[DFT (r2SCAN)] orthorhombic Cl2LiTl [Cmcm], under biaxial strain of +3% in the (010) plane: longest Tl bond length in the first coordination shell = 3.274 Å, lattice strain perpendicular to the (010) planes = -3.241 %